First-principles data

Task: estimate the r2SCAN meta-GGA result for polar orthorhombic (Pca21) ZrO<sub>2</sub> with Sc on 6.25% of the cation sites and compensating vacancies on 1.56% of the O sites (polar-phase (001) in-plane lattice, ε<sub>∥</sub> = +1%, this phase in its lowest-energy epitaxial orientation, single quasirandom Zr<sub>30</sub>Sc<sub>2</sub>O<sub>63</sub> supercell) (remark: not checked against measurements).
Answer: shortest edge of the pseudocubic cell 5.049 Å, middle edge of the pseudocubic cell 5.121 Å and longest edge of the pseudocubic cell 5.329 Å

Q: What does DFT-LDA give for antipolar orthorhombic (Pbca) HfO2 with Ce on 6.25% of the cation sites (clamped to the polar phase's (001) plane at 0% biaxial strain, in its own lowest orientation, one quasi-random Hf30Ce2O64 cell) (remark: not checked against measurements)?
A: The shortest edge of the pseudocubic cell is 4.986 Å, the middle edge of the pseudocubic cell is 5.006 Å and the longest edge of the pseudocubic cell is 5.200 Å.

Task: estimate the r2SCAN meta-GGA result for Si-doped tetragonal HfO<sub>2</sub> (P42/nmc) with 6.25% of the cation sites substituted (polar-phase (111) in-plane lattice, ε<sub>∥</sub> = -1%, this phase in its lowest-energy epitaxial orientation, single quasirandom Hf<sub>30</sub>Si<sub>2</sub>O<sub>64</sub> supercell) (remark: not checked against measurements; the tetragonal cell is distorted, and is tetragonal only on average).
Answer: shortest edge of the pseudocubic cell 5.051 Å, middle edge of the pseudocubic cell 5.087 Å and longest edge of the pseudocubic cell 5.227 Å

Q: What does r2SCAN+rVV10 give for monoclinic ZrO<sub>2</sub> (P21/c) alloyed with Sc and Ta at 3.12% and 3.12% of the metal sites, respectively (fully relaxed, single Zr<sub>30</sub>ScTaO<sub>64</sub> SQS) (remark: not checked against measurements)?
A: The shortest edge of the pseudocubic cell is 5.123 Å, the middle edge of the pseudocubic cell is 5.221 Å and the longest edge of the pseudocubic cell is 5.288 Å.

Task: estimate the HSE06 hybrid DFT result for C-doped tetragonal Hf<sub>0.5</sub>Zr<sub>0.5</sub>O<sub>2</sub> (P42/nmc) with 6.25% of the cation sites substituted (fully relaxed, single Hf<sub>15</sub>Zr<sub>15</sub>C<sub>2</sub>O<sub>64</sub> SQS) (remark: not checked against measurements; the tetragonal cell is distorted, and is tetragonal only on average).
Answer: shortest edge of the pseudocubic cell 5.089 Å, middle edge of the pseudocubic cell 5.095 Å and longest edge of the pseudocubic cell 5.193 Å

Task: estimate the DFT-LDA result for tetragonal (P42/nmc) Hf0.5Zr0.5O2 with Er on 12.5% of the cation sites and compensating vacancies on 3.12% of the O sites (stress-free, one quasi-random Hf14Zr14Er4O62 cell) (remark: not checked against measurements).
Answer: shortest edge of the pseudocubic cell 5.054 Å, middle edge of the pseudocubic cell 5.068 Å and longest edge of the pseudocubic cell 5.070 Å

Task: estimate the HSE06 hybrid DFT result for Yb-doped m-ZrO<sub>2</sub> (P21/c), 12.5 cat% Yb, with 3.12% compensating O vacancies (fully relaxed, single Zr<sub>28</sub>Yb<sub>4</sub>O<sub>62</sub> SQS) (remark: not checked against measurements).
Answer: shortest edge of the pseudocubic cell 5.191 Å, middle edge of the pseudocubic cell 5.221 Å and longest edge of the pseudocubic cell 5.335 Å

Task: estimate the DFT (PBEsol) result for Y-doped antipolar orthorhombic Pbca Hf<sub>0.5</sub>Zr<sub>0.5</sub>O<sub>2</sub> with 6.25% Y on the cation sites and 1.56% charge-compensating O vacancies on the O sites (polar-phase (111) in-plane lattice, ε<sub>∥</sub> = +2%, this phase in its lowest-energy epitaxial orientation, single quasirandom Hf<sub>15</sub>Zr<sub>15</sub>Y<sub>2</sub>O<sub>63</sub> supercell) (remark: not checked against measurements).
Answer: shortest edge of the pseudocubic cell 5.073 Å, middle edge of the pseudocubic cell 5.125 Å and longest edge of the pseudocubic cell 5.280 Å

Task: estimate the DFT (PBEsol) result for Y-doped monoclinic ZrO<sub>2</sub> (P21/c) with 6.25% of cation sites doped, charge-compensating O vacancies on 1.56% of O sites and uncompensated O vacancies on a further 1.56% (fully relaxed, single Zr<sub>30</sub>Y<sub>2</sub>O<sub>62</sub> SQS) (remark: not checked against measurements).
Answer: shortest edge of the pseudocubic cell 5.160 Å, middle edge of the pseudocubic cell 5.209 Å and longest edge of the pseudocubic cell 5.317 Å

Task: estimate the r2SCAN meta-GGA result for Mg-doped m-ZrO<sub>2</sub> (P21/c), 3.12 cat% Mg, with 1.56% compensating O vacancies (polar-phase (001) in-plane lattice, ε<sub>∥</sub> = +3%, this phase in its lowest-energy epitaxial orientation, single quasirandom Zr<sub>31</sub>MgO<sub>63</sub> supercell) (remark: not checked against measurements).
Answer: shortest edge of the pseudocubic cell 5.126 Å, middle edge of the pseudocubic cell 5.222 Å and longest edge of the pseudocubic cell 5.435 Å

Q: What does DFT (PBEsol) give for Hf<sub>0.5</sub>Zr<sub>0.5</sub>O<sub>2</sub> (Pca2₁) doped with Ge at 6.25% of the cation sublattice (polar-phase (001) in-plane lattice, ε<sub>∥</sub> = +3%, this phase in its lowest-energy epitaxial orientation, single quasirandom Hf<sub>15</sub>Zr<sub>15</sub>Ge<sub>2</sub>O<sub>64</sub> supercell) (remark: not checked against measurements; the best-oriented polar phase is strongly distorted)?
A: The shortest edge of the pseudocubic cell is 4.938 Å, the middle edge of the pseudocubic cell is 5.165 Å and the longest edge of the pseudocubic cell is 5.425 Å.

Q: What does r2SCAN+rVV10 give for monoclinic (P21/c) HfO2 with Ti on 12.5% of the cation sites (clamped to the polar phase's (111) plane at 0% biaxial strain, in its own lowest orientation, one quasi-random Hf28Ti4O64 cell) (remark: not checked against measurements; the monoclinic phase is strongly distorted)?
A: The shortest edge of the pseudocubic cell is 5.013 Å, the middle edge of the pseudocubic cell is 5.124 Å and the longest edge of the pseudocubic cell is 5.367 Å.

Task: estimate the DFT-LDA result for Ti-doped antipolar orthorhombic Pbca HfO<sub>2</sub> with 25% of the cation sites occupied by Ti (fully relaxed, single Hf<sub>24</sub>Ti<sub>8</sub>O<sub>64</sub> SQS) (remark: not checked against measurements).
Answer: shortest edge of the pseudocubic cell 4.872 Å, middle edge of the pseudocubic cell 4.938 Å and longest edge of the pseudocubic cell 5.112 Å

Task: estimate the r2SCAN meta-GGA result for polar orthorhombic (Pca21) ZrO<sub>2</sub> with Ca on 3.12% of the cation sites and compensating vacancies on 1.56% of the O sites (polar-phase (001) in-plane lattice, ε<sub>∥</sub> = +2%, this phase in its lowest-energy epitaxial orientation, single quasirandom Zr<sub>31</sub>CaO<sub>63</sub> supercell) (remark: not checked against measurements).
Answer: shortest edge of the pseudocubic cell 5.022 Å, middle edge of the pseudocubic cell 5.177 Å and longest edge of the pseudocubic cell 5.394 Å

Q: What does DFT-LDA give for monoclinic Hf<sub>0.5</sub>Zr<sub>0.5</sub>O<sub>2</sub> (P21/c) alloyed with Al and W at 12.5% and 6.25% of the metal sites, respectively (fully relaxed, single Hf<sub>13</sub>Zr<sub>13</sub>Al<sub>4</sub>W<sub>2</sub>O<sub>64</sub> SQS) (remark: not checked against measurements)?
A: The shortest edge of the pseudocubic cell is 5.022 Å, the middle edge of the pseudocubic cell is 5.072 Å and the longest edge of the pseudocubic cell is 5.235 Å.

Task: estimate the DFT-LDA result for Ce-doped tetragonal ZrO<sub>2</sub> (P42/nmc) with 6.25% of the cation sites substituted (polar-phase (001) in-plane lattice, ε<sub>∥</sub> = +1%, this phase in its lowest-energy epitaxial orientation, single quasirandom Zr<sub>30</sub>Ce<sub>2</sub>O<sub>64</sub> supercell) (remark: not checked against measurements).
Answer: shortest edge of the pseudocubic cell 5.018 Å, middle edge of the pseudocubic cell 5.094 Å and longest edge of the pseudocubic cell 5.281 Å

Task: estimate the r2SCAN meta-GGA result for tetragonal (P42/nmc) HfO2 with Ba on 6.25% of the cation sites and compensating vacancies on 3.12% of the O sites (stress-free, one quasi-random Hf30Ba2O62 cell) (remark: not checked against measurements; the tetragonal cell is distorted, and is tetragonal only on average).
Answer: shortest edge of the pseudocubic cell 5.108 Å, middle edge of the pseudocubic cell 5.135 Å and longest edge of the pseudocubic cell 5.205 Å

Q: What does HSE06 hybrid DFT give for t-Hf<sub>0.5</sub>Zr<sub>0.5</sub>O<sub>2</sub>:Lu (P42/nmc) with 18.8% Lu on the cation sublattice and 4.69% charge-compensating V_O on the O sublattice (fully relaxed, single Hf<sub>13</sub>Zr<sub>13</sub>Lu<sub>6</sub>O<sub>61</sub> SQS) (remark: not checked against measurements; the tetragonal cell is distorted, and is tetragonal only on average; nearer to cubic than to tetragonal)?
A: The shortest edge of the pseudocubic cell is 5.115 Å, the middle edge of the pseudocubic cell is 5.133 Å and the longest edge of the pseudocubic cell is 5.142 Å.

Q: What does r2SCAN meta-GGA give for calcium-doped o-HfO<sub>2</sub> (Pbcn), dopant content 3.12% of cation sites, compensating oxygen-vacancy content 1.56% of oxygen sites (fully relaxed, single Hf<sub>31</sub>CaO<sub>63</sub> SQS) (remark: not checked against measurements)?
A: The shortest edge of the pseudocubic cell is 4.919 Å, the middle edge of the pseudocubic cell is 5.232 Å and the longest edge of the pseudocubic cell is 5.727 Å.

Q: What does DFT-LDA give for monoclinic (P21/c) ZrO2 with Y on 12.5% of the cation sites, Si on 6.25% of the cation sites and compensating vacancies on 3.12% of the O sites (stress-free, one quasi-random Zr26Y4Si2O62 cell) (remark: not checked against measurements; the monoclinic phase is strongly distorted)?
A: The shortest edge of the pseudocubic cell is 5.134 Å, the middle edge of the pseudocubic cell is 5.142 Å and the longest edge of the pseudocubic cell is 5.311 Å.

Task: estimate the DFT (PBEsol) result for scandium and chlorine co-doped monoclinic ZrO<sub>2</sub> (P21/c) with cation-site and anion-site dopant fractions of 3.12% and 1.56% respectively (fully relaxed, single Zr<sub>31</sub>ScO<sub>63</sub>Cl SQS) (remark: not checked against measurements).
Answer: shortest edge of the pseudocubic cell 5.130 Å, middle edge of the pseudocubic cell 5.239 Å and longest edge of the pseudocubic cell 5.268 Å

Task: estimate the r2SCAN meta-GGA result for Gd-doped m-Hf<sub>0.5</sub>Zr<sub>0.5</sub>O<sub>2</sub> (P21/c), 12.5 cat% Gd, with 3.12% compensating O vacancies (fully relaxed, single Hf<sub>14</sub>Zr<sub>14</sub>Gd<sub>4</sub>O<sub>62</sub> SQS) (remark: not checked against measurements).
Answer: shortest edge of the pseudocubic cell 5.185 Å, middle edge of the pseudocubic cell 5.235 Å and longest edge of the pseudocubic cell 5.342 Å

Task: estimate the DFT (PBEsol) result for Y-doped m-ZrO<sub>2</sub> (P21/c), 12.5 cat% Y, with 3.12% compensating O vacancies (polar-phase (111) in-plane lattice, ε<sub>∥</sub> = +2%, this phase in its lowest-energy epitaxial orientation, single quasirandom Zr<sub>28</sub>Y<sub>4</sub>O<sub>62</sub> supercell) (remark: not checked against measurements).
Answer: shortest edge of the pseudocubic cell 5.026 Å, middle edge of the pseudocubic cell 5.157 Å and longest edge of the pseudocubic cell 5.347 Å

Q: What does r2SCAN meta-GGA give for Y,Ta co-doped antipolar orthorhombic Pbca ZrO<sub>2</sub> with 12.5% Y and 12.5% Ta on the cation sites (fully relaxed, single Zr<sub>24</sub>Y<sub>4</sub>Ta<sub>4</sub>O<sub>64</sub> SQS) (remark: not checked against measurements)?
A: The shortest edge of the pseudocubic cell is 5.059 Å, the middle edge of the pseudocubic cell is 5.114 Å and the longest edge of the pseudocubic cell is 5.271 Å.

Q: What does r2SCAN meta-GGA give for Sr-doped m-Hf<sub>0.5</sub>Zr<sub>0.5</sub>O<sub>2</sub> (P21/c), 3.12 cat% Sr, with 1.56% compensating O vacancies (polar-phase (001) in-plane lattice, ε<sub>∥</sub> = -2%, this phase in its lowest-energy epitaxial orientation, single quasirandom Zr<sub>16</sub>Hf<sub>15</sub>SrO<sub>63</sub> supercell) (remark: not checked against measurements)?
A: The shortest edge of the pseudocubic cell is 4.956 Å, the middle edge of the pseudocubic cell is 5.172 Å and the longest edge of the pseudocubic cell is 5.391 Å.

Q: What does DFT-LDA give for tetragonal (P42/nmc) HfO2 with Y on 6.25% of the cation sites and compensating vacancies on 1.56% of the O sites, with the dopants filling adjacent cation planes in turn, normal to the polar phase's c axis (stress-free, Hf30Y2O63 cell) (remark: not checked against measurements)?
A: The shortest edge of the pseudocubic cell is 5.020 Å, the middle edge of the pseudocubic cell is 5.029 Å and the longest edge of the pseudocubic cell is 5.082 Å.

Task: estimate the r2SCAN meta-GGA result for monoclinic HfO<sub>2</sub> of space group P21/c doped with Y (6.25% of cation sites) and Gd (6.25% of cation sites), compensated by vacancies on 3.12% of O sites (fully relaxed, single Hf<sub>28</sub>Y<sub>2</sub>Gd<sub>2</sub>O<sub>62</sub> SQS) (remark: not checked against measurements).
Answer: shortest edge of the pseudocubic cell 5.164 Å, middle edge of the pseudocubic cell 5.209 Å and longest edge of the pseudocubic cell 5.326 Å

Q: What does DFT (PBEsol) give for Mg-doped m-HfO<sub>2</sub> (P21/c), 3.12 cat% Mg, with 1.56% compensating O vacancies (polar-phase (111) in-plane lattice, ε<sub>∥</sub> = +1%, this phase in its lowest-energy epitaxial orientation, single quasirandom Hf<sub>31</sub>MgO<sub>63</sub> supercell) (remark: not checked against measurements)?
A: The shortest edge of the pseudocubic cell is 4.912 Å, the middle edge of the pseudocubic cell is 5.063 Å and the longest edge of the pseudocubic cell is 5.277 Å.

Q: What does r2SCAN meta-GGA give for Ge:ZrO<sub>2</sub>, monoclinic P21/c, with Ge on 3.12% of cation sites and uncompensated V_O on 1.56% of O sites (fully relaxed, single Zr<sub>31</sub>GeO<sub>63</sub> SQS) (remark: not checked against measurements)?
A: The shortest edge of the pseudocubic cell is 5.150 Å, the middle edge of the pseudocubic cell is 5.232 Å and the longest edge of the pseudocubic cell is 5.337 Å.

Q: What does DFT (PBEsol) give for monoclinic (P21/c) HfO2 with Be on 3.12% of the cation sites and compensating vacancies on 1.56% of the O sites (clamped to the polar phase's (001) plane at 0% biaxial strain, in its own lowest orientation, one quasi-random Hf31BeO63 cell) (remark: not checked against measurements)?
A: The shortest edge of the pseudocubic cell is 5.033 Å, the middle edge of the pseudocubic cell is 5.229 Å and the longest edge of the pseudocubic cell is 5.255 Å.

Task: estimate the r2SCAN meta-GGA result for non-polar orthorhombic (Pbcn) HfO2 with In on 6.25% of the cation sites and Ta on 6.25% of the cation sites (stress-free, one quasi-random Hf28In2Ta2O64 cell) (remark: not checked against measurements).
Answer: shortest edge of the pseudocubic cell 4.896 Å, middle edge of the pseudocubic cell 5.220 Å and longest edge of the pseudocubic cell 5.746 Å

Task: estimate the DFT-LDA result for P42/nmc tetragonal ZrO<sub>2</sub>:(V,N), V on 12.5% of cation sites, N on 6.25% of anion sites (fully relaxed, single Zr<sub>28</sub>V<sub>4</sub>O<sub>60</sub>N<sub>4</sub> SQS) (remark: not checked against measurements; the tetragonal cell is distorted, and is tetragonal only on average).
Answer: shortest edge of the pseudocubic cell 5.004 Å, middle edge of the pseudocubic cell 5.017 Å and longest edge of the pseudocubic cell 5.174 Å